DFT results

With GGA-PBEsol, we obtain for orthorhombic Ge1 Hf1 O4 (Cmmm, no. 65) a hole conductivity effective mass (directional harmonic mean) of 1.647 m0, a G_Hill of 114.2 GPa, a modulus of elasticity (Hill average) of 293.3 GPa, a Poisson's ratio (Voigt–Reuss–Hill average) of 0.284 and a longitudinal wave velocity of the polycrystalline aggregate of 6.904 km/s.
Calculations on SrLaI5 (C2/c) with r2SCAN meta-GGA yield a formation energy of -1.94 eV per atom.
Calculations on hexagonal Cd1 S1 (P6₃mc, no. 186) (under 10 GPa pressure) with GGA-PBEsol (remark: doubtful) yield a mean high-frequency relative permittivity of 6.296 and a directionally averaged long-wavelength refractive index of 2.509. In the lab, Cd1 S1 (hexagonal, P63mc) at ambient pressure shows an electronic permittivity of 5.3 (298 K). In the lab, Cd1 S1 (phase not stated) at ambient pressure shows a refractive index of 2.5 (average index, visible).
Calculations on rhombohedral Au2 Ga1 Sr1 (R-3m, no. 166) with vdW-DF2 (remark: doubtful: it relaxed to a cell whose proportions differ from the given one's by over 8%) yield an isotropic aggregate VS of 1.294 km/s and a θD from the mean sound velocity of 143.7 K.
With r2SCAN meta-GGA, we obtain for Li2ClBr (I-42d) a length of lattice vector a of 5.660 Å, a length of lattice vector c of 11.30 Å, a ρ of 2.371 g/cc, a ⟨dNN⟩ of 2.415 Å and an average bond length from Cl to its 4 closest atoms of 2.377 Å.
With GGA-PBEsol, we obtain for rhombohedral Co1 Ni2 Pd1 (R3m, no. 160) (+1.2% (0001) biaxial strain) a net spin moment of 0.87 Bohr magnetons per atom.
With GGA-PBEsol, we obtain for cuprite (Cu₂O) (under +4.5% shear between [110] and [001]) an E_strained − E_unstrained of 0.350 meV per atom and a τ_shear of 0.209 GPa.
Calculations on tetragonal Bi1 P1 Tl2 (I-42d, no. 122) with MACE-MPA-0 (machine-learned potential) yield a C44 of 9.51 GPa, a maximum zone-centre vibrational frequency of the computational cell of 245.8 cm-1, a Poisson's ratio (Voigt–Reuss–Hill average) of 0.394, a longitudinal wave velocity of the polycrystalline aggregate of 2.415 km/s, an isotropic aggregate VS of 1.010 km/s and a θD from the mean sound velocity of 104.8 K.